First-principles data

Within AM05, In2Au4SbAs in I4/mmm is found to have an energy of formation of 0.08 eV/atom. Rb3SiTe3 in C2/m was studied in DFT (LDA) (remark: doubtful: it includes the strain energy of another functional's geometry), where its energy of formation equals -0.81 eV/atom. Within DFT-r2SCAN, Al2Zr2Se3S3 in Pm (lattice parameters set to Sc2Zr2Se3S3 values) is found to have an elastic Debye temperature of 297.4 K. MgLi2GeS4 in I-42m (lattice parameters set to MgLi2SnS4 values) was studied in MACE-MPA-0 (machine-learned potential), where its bulk modulus equals 29 GPa. Within DSH, C3HClTe3 in P2_1/c (pressurized to 2 GPa) is found to have a calculated band gap of 1.48 eV. Within DFT-PBEsol, MgFe6As4 in P-6m2 is found to have a density of states within about 0.4 eV of the Fermi level of 1.141 states/eV per atom, a spin polarisation near the Fermi level of -17.64 % and a largest spin moment on one atom of 1.347 μB. La2TiGeO7 in Cmc2_1 (shear strain of +1.5% between the [001] and [100] directions) was studied in DFT-r2SCAN, where its mean electron mass equals 2.98 m_e. Ag3TlZrS4 in P-43m ((001) plane strained biaxially by +0.5%) was studied in DFT-r2SCAN (remark: doubtful), where its mean electron mass equals 0.66 m_e. Within PET-OMat-S (machine-learned potential), In6PBi2Sb3 in Cm (remark: without LO-TO splitting) is found to have a top optical phonon of 270 cm-1. Within DFT-PBEsol, Al6AsSb5 in Pmm2 is found to have a hole mass (harmonic mean over directions) of 0.287 m_e, a shear modulus (Hill average) of 30.17 GPa, a Young's modulus (Hill average) of 76.76 GPa, a Poisson's ratio (Hill average) of 0.272 and a Vickers hardness (empirical estimate) of 4.555 GPa. Within PBEsol+DMFT, TiWPt2Al4 in Pmm2 is found to have a calculated band gap of 0.00 eV. HZn2PO5 in P-1 was studied in PBEsol+D3, where its hole mass (harmonic mean over directions) equals 2.977 m_e. Within SevenNet-0+D3(BJ) (machine-learned potential), C4H11NO2S in Pmn2_1 is found to have an energy of formation of -0.43 eV/atom. Within DFT-r2SCAN, WRh3 in I4/mmm is found to have a density of states within about 0.2 eV of the Fermi level of 0.659 states/eV per atom, a shear modulus (Hill average) of 163.4 GPa, a Young's modulus (Hill average) of 416.7 GPa, an energy relative to the P63/mmc structure of 42.60 meV/atom, a Poisson's ratio (Hill average) of 0.275 and a longitudinal speed of sound in a polycrystal of 6.026 km/s. Within r2SCAN+rVV10, WSnS2Se2 in R3m (at 4.5 GPa) is found to have a density of states within about 0.2 eV of the Fermi level of 0.133 states/eV per atom. NbVRu4Zn2 in P4/mmm (+1% [110] uniaxial strain) was studied in PET-OMAD-S (machine-learned potential), where its volume equals 13.7 Å³/atom. C2H6Hg in P2_1/c (shear strain of +1.12% between the [001] and [010] directions) was studied in HLE17, where its calculated band gap equals 5.11 eV. Ti5Se4 in I4/m was studied in DFT-r2SCAN, where its bulk modulus equals 90 GPa. Within PET-OMat-S (machine-learned potential), PbGeAs2 in P-4m2 is found to have an energy of formation of 0.16 eV/atom. CuAsN2 in Fdd2 (I-42d atomic arrangement) was studied in AK13, where its reflectance at 589 nm equals 31.73 %, its refractive index at 589 nm equals 3.235, its extinction coefficient at 589 nm equals 1.009, its refractive index at 193 nm equals 2.139 and its extinction coefficient at 193 nm equals 1.124. Within DFT-r2SCAN, MgSn2As2 in R-3m is found to have an elastic constant C33 of 71.31 GPa, an elastic constant C44 of 31.76 GPa, a Poisson's ratio (Hill average) of 0.252, a longitudinal speed of sound in a polycrystal of 4.012 km/s, a transverse speed of sound in a polycrystal of 2.310 km/s and an elastic Debye temperature of 264.2 K. Within DFT-PBEsol, diindium selenide in Fmm2 (lattice parameters set to In2Te values) is found to have a density of states within about 0.2 eV of the Fermi level of 0.255 states/eV per atom and a mean Fermi velocity of 6.246 10⁵ m/s. C28H26N4S4 in P-1 (at 1.5 GPa) was studied in rVV10 (remark: doubtful: the cell isn't fully relaxed), where its calculated smallest direct gap equals 0.782 eV. Within DFT-HSE06, Zn4O3S in I-42m (-1.6% [110] uniaxial strain) is found to have a mean transverse strain of 0.598 %. CaCdOS in P6_3mc was studied in DFT-PBEsol, where its hole mass (harmonic mean over directions) equals 0.498 m_e. Au8SF6 in R-3 was studied in PET-MAD-S 1.6+D3(BJ) (machine-learned potential), where its bulk modulus equals 92 GPa. CaPtSn in P213 was studied in SG4, where its energy of formation equals -0.71 eV/atom. Ir3RuTe8 in R-3 was studied in DFT (LDA), where its density of states within about 0.4 eV of the Fermi level equals 0.627 states/eV per atom. platinum disulphide in P6_3mc (lattice parameters set to PbS2 values) was studied in rev-vdW-DF2, where its calculated smallest direct gap equals 0.705 eV. Within DFT-PBEsol, Au2Pt7 in P-31m is found to have an energy of formation of 0.04 eV/atom. Within DFT-r2SCAN, Ca2FeRu3Si2P2 in Iba2 is found to have an energy of formation of -0.81 eV/atom. Within r2SCAN+rVV10, In2PbCl2Br2 in C2/m ((001) plane strained biaxially by -1.2%) is found to have a hole mass (harmonic mean over directions) of 0.651 m_e, an energy relative to the unstrained cell of 0.132 meV/atom and a mean in-plane stress, positive in tension of -0.077 GPa.